Calculated properties

bixbyite In$_{2}$O$_{3}$ (#206), zinc–vacancy complex (ZnIn–VIn), on the In site with 6 O neighbours at a mean 2.18 Å and the In site with 6 O neighbours at a mean 2.19 Å, net spin 3 μB at charge +1 and 2 μB at charge 0 by HISS (remark: the same atoms are lower as another defect; the spin is unsure; such barriers missed their lab check, and real ones can be far lower) => classical capture barrier from the configuration-coordinate curves (electron capture at charge +1) 0.20 eV, Marcus capture barrier (electron capture at charge +1) 0.22 eV
monoclinic HfO$_{2}$ (#14), nitrogen–vacancy complex (NO–VO), on the O site with 4 Hf neighbours at a mean 2.20 Å and the O site with 3 Hf neighbours at a mean 2.08 Å, net spin 1 μB at charge 0 and 0 μB at charge -1, in a metastable form at charge -1 by r2SCAN (remark: the host also self-traps holes; such barriers missed their lab check, and real ones can be far lower) => classical capture barrier from the configuration-coordinate curves (hole capture at charge -1) 2.09 eV, Marcus capture barrier (hole capture at charge -1) 2.20 eV
diamond cubic Si (Fd-3m), Te on Si's site next to interstitial C, net spin 1 μB at charge +1 and 0 μB at charge 0 by HSE06 (remark: such barriers missed their lab check, and real ones can be far lower) => classical capture barrier from the configuration-coordinate curves (electron capture at charge +1) 1.15 eV, Marcus capture barrier (electron capture at charge +1) 0.50 eV, Marcus capture barrier (hole capture at charge 0) 0.61 eV
4H-SiC, germanium–magnesium complex (GeSi–MgSi), on the hexagonal site of Si and the quasi-cubic site of Si, net spin 1 μB at charge -1 and 0 μB at charge -2 by HISS (remark: the pair isn't bound at some charges; such barriers missed their lab check, and real ones can be far lower) => classical capture barrier from the configuration-coordinate curves (electron capture at charge -1) 1.39 eV, Marcus capture barrier (electron capture at charge -1) 1.61 eV, Marcus capture barrier (hole capture at charge -2) 0.56 eV
wurtzite GaN (#186), iron–hydrogen complex ($\mathrm{Fe_{Ga}}$–$\mathrm{H_{i}}$), net spin 5 μB at charge +1 and 4 μB at charge 0, in a metastable form at charge 0 by DD-r2SCAN (remark: a lower electronic state was found; from an extrapolated curve; such barriers missed their lab check, and real ones can be far lower) => classical capture barrier from the configuration-coordinate curves (electron capture at charge +1) 0.24 eV